With GFN1-xTB (tight binding), we obtain for ordered Ga0.5Al0.5P [No. 25] an energy relative to the Pm order with 44% unlike pairs of -8.284 meV/atom.